4H-SiC(000-1) with a LaS overlayer by r2SCAN with HSE06 band edges (remark: this method failed its lab check) → Schottky barrier to the conduction band 2.18 eV, Schottky barrier to the valence band 0.96 eV
TaB2(10-11) on top of PdCoO2(01-12) by r2SCAN+rVV10 → work per unit area to separate the interface into two free surfaces 2.14 J m-2, shortest nearest-neighbor distance across the interface 1.48 Å, contact potential difference Φ(TaB2) − Φ(PdCoO2) -0.58 eV
ZnSb2O6(100)/RuGe(100) by r2SCAN+rVV10 with HSE06 band edges → valence-band offset (ZnSb2O6 minus RuGe) -2.91 eV, conduction-band offset (ZnSb2O6 minus RuGe) -0.64 eV
I4/mmm WSi2(001) on Fm-3m Ir(111) by r2SCAN+rVV10 → work per unit area to separate the interface into two free surfaces 4.88 J m-2, shortest nearest-neighbor distance across the interface 2.30 Å, contact potential difference Φ(WSi2) − Φ(Ir) -1.05 eV
Pnma Mg2SiO4(010) on R3m InGaZnO4(11-20) by r2SCAN+rVV10 → work per unit area to separate the interface into two free surfaces 1.41 J m-2, shortest nearest-neighbor distance across the interface 1.87 Å, interface dipole potential step ΔV -0.20 eV
fcc Co(100) on top of InBi(001) by r2SCAN+rVV10 → work per unit area to separate the interface into two free surfaces 1.20 J m-2, shortest nearest-neighbor distance across the interface 2.76 Å, contact potential difference Φ(Co) − Φ(InBi) 0.06 eV
amorphous SiO2/AlPb interface by r2SCAN with HSE06 band edges (remark: a learned potential made the glass; doubtful) → Schottky barrier to the valence band 5.403 eV
MoSSe/PtSe2 bilayer by HSE06 with r2SCAN's spin-orbit shift → computed Eg(PtSe2) 1.741 eV, computed Eg(MoSSe) 1.938 eV